DFT results

| Formula | Symmetry | Case | Functional | Remark | Result | experimental value |
|---|---|---|---|---|---|---|
| W2MoVS8 | Imm2 | neutral S vacancy (site 2 of 4), 24-atom cell | optB88-vdW | - | electronic density of states near the Fermi level (within about 0.4 eV) 0.237 states/eV per atom | - |
| CeRh2Ge2 | I4/mmm | - | PBEsol | doubtful | spin polarization ratio near the Fermi energy 46.95 %; largest on-site spin moment 0.539 μB | ordered moment 2.15 μB (for Ce) |